First-principles data

Task: estimate the DFT-PBEsol result for K substituting for La (next to 4 Cu, 10 Ge and 1 Pt) in La2PtCuGe4 (C2) (1 in 8).
Answer: energy of substitution 2.7 eV

Q: What does optB88-vdW give for an arsenic substitutional on sulfur (site 4 of 4) in In3GaS4Te2 (#8) (sublattice concentration 1/12) (remark: doubtful: it includes the strain energy of another functional's geometry)?
A: The energy of substitution is 1.5 eV.

Task: estimate the MACE-MPA-0 (machine-learned potential) result for an arsenic substitutional on iridium in L10 VIr (#123) (sublattice concentration 1/16).
Answer: energy of substitution 0.9 eV

Task: estimate the DFT-HSE06 result for a sulfur substitutional on arsenic (site 4 of 6) in InAl4BAs6 (#156) (sublattice concentration 1/24) (remark: doubtful: it includes the strain energy of another functional's geometry).
Answer: energy of substitution 0.5 eV

Q: What does DFT-r2SCAN give for Ag substituting for Pd in A15 V3Pd (Pm-3n) (1 in 8)?
A: The energy of substitution is 1.7 eV.

Task: estimate the DFT-HSE06 result for a germanium substitutional on gallium (9-fold site) in CaCo2Ga3 (#63) (sublattice concentration 1/12).
Answer: energy of substitution -0.1 eV

Task: estimate the DFT-PBEsol result for an aluminum substitutional on mercury (site 2 of 2) in ordered Cd0.25Hg0.75Te (#115) (sublattice concentration 1/12).
Answer: energy of substitution 0.0 eV

Task: estimate the DFT-PBEsol result for a lithium substitutional on magnesium in Sr2MgIr4Ge3 (#115) (sublattice concentration 1/4).
Answer: energy of substitution 0.3 eV

Task: estimate the DFT-PBEsol result for a silicon substitutional on carbon in Hf4C2SbTe (#187) (sublattice concentration 1/8).
Answer: energy of substitution 1.8 eV

Q: What does DFT-r2SCAN give for Co substituting for Ta in GdTaO4 (P2/c) (1 in 4) (remark: doubtful: it includes the strain energy of another functional's geometry)?
A: The energy of substitution is 9.6 eV.

Q: What does DFT-PBEsol give for an yttrium substitutional on lanthanum in CsLaSTe (#160) (sublattice concentration 1/13)?
A: The energy of substitution is 0.2 eV.

Q: What does AM05 give for a cadmium substitutional on gallium in Mg4RhGa (#140) (sublattice concentration 1/4) (remark: doubtful: it includes the strain energy of another functional's geometry)?
A: The energy of substitution is 0.2 eV.

Q: What does SevenNet-l3i5 (machine-learned potential) give for Ni substituting for Rh in Sc4RhCo2Zn (R-3m) (1 in 4)?
A: The energy of substitution is 1.0 eV.

Task: estimate the DFT-PBEsol result for an aluminum substitutional on indium in La3RhIn3Si2 (#157) (sublattice concentration 1/9).
Answer: energy of substitution -0.1 eV

Task: estimate the r2SCAN+SOC result for a niobium substitutional on hafnium (site 1 of 2) in Hf4C2SbAs (#187) (sublattice concentration 1/16).
Answer: energy of substitution 0.6 eV

Q: What does DFT-PBEsol give for As substituting for Si (4-fold site) in Ca2Ir4ZnSi3 (P-4m2) (1 in 9)?
A: The energy of substitution is 0.5 eV.